DFT results

## zinc-blende AlSb, Co-for-Al substitution, charge -1, 3 unpaired electrons
r2SCAN meta-GGA results
displacement of Co from the lattice site: 0.01 Å